DFT results

At the DFT-PBEsol level, tetragonal NaBaAgHfS4 (I-4, no. 82) shows an atomic volume of 24.9 Å³ per atom.
At the MACE-MPA-0+D3(BJ) (machine-learned potential) level, triclinic CH3F2NOS (P-1, no. 2) (-2% biaxial strain in the (100) plane) (remark: doubtful: it relaxed to a cell whose proportions differ from the given one's by over 8%) shows an atomic volume of 12.0 Å³ per atom.